Computed values

Within PBE0-D3(BJ), the gas-phase reaction HfCl3(OiPr) → HfCl3(OH) + propene is found to have a size of the imaginary frequency along the reaction coordinate at the transition state of 1158 1/cm, a transition-state C-H bond length (bond being broken) of 1.217 Å, a transition-state O-C bond length (bond being broken) of 2.250 Å and a transition-state O-H bond length (bond being formed) of 1.540 Å.
Within ωB97M-V/C-PCM//B3LYP-D4, F⁻-induced Si–N bond scission in Si(OH)3-N(SiH3)2 (a cluster representing silicon nitride) in water (3 extra explicit H2O, [etchant] = 1 M, associative pathway) (remark: this method missed its lab check; ωB97M-V's Si-N barriers are far below those from measured etch rates) is found to have an effective activation Gibbs energy at 25 °C (maximum rise above the lowest preceding minimum, reactants included) of 73.8 kJ/mol and a base-10 logarithm of the per-bond Eyring rate in s⁻¹ at 25 °C and an etchant concentration of 1 mol L⁻¹ of -0.1.
gaseous GaHEt (name: ethylhydridogallium) was studied in binary-encounter-Bethe (BEB) theory on Hartree-Fock orbitals with an ωB97M-V threshold (remark: not checked against measurements), where its electron-impact total ionization cross section (TICS) at 50 eV equals 9.11 Å², its electron-impact total ionization cross section (TICS) at 70 eV equals 9.47 Å², its electron-impact total ionization cross section (TICS) at 100 eV equals 9.10 Å², its electron-impact total ionization cross section (TICS) at 200 eV equals 7.19 Å², its electron-impact total ionization cross section (TICS) at 500 eV equals 4.34 Å² and its electron-impact total ionization cross section (TICS) at 1000 eV equals 2.70 Å².
the gas-phase dissociative ionization e⁻ + AlH2(iPr) → AlH(iPr) + H⁺ + 2 e⁻ was studied in B2GP-PLYP-D3(BJ)//ωB97X-D3(BJ) (remark: not checked against measurements), where its thermochemical onset at 0 K equals 17.05 eV.